DFT results

Within PET-MAD (a learned potential), the O–Si⁴⁺–O hop of B around site 104 (∠Si–O–Si = 141° and 140°) in a-SiO2 with one VO is found to have an energy change in the hop of 1.32 eV and a migration barrier of 2.62 eV.
an O–Si(IV)–O jump of oxygen in a-SiO2 (model A, site 126, ∠Si–O–Si = 156°, 156°) was studied in PET-MAD (a learned potential), where its energy change in the hop equals 0.697 eV and its migration barrier equals 1.03 eV.
the elementary diffusion step of carbon along O–Si(IV)–O at the SiO2/Si(001) interface with -2.5% applied strain (model A, around site 31, Si–O–Si bridge angles 161° and 148°) was studied in HSE06, where its energy change in the hop equals -0.594 eV and its migration barrier equals 1.73 eV.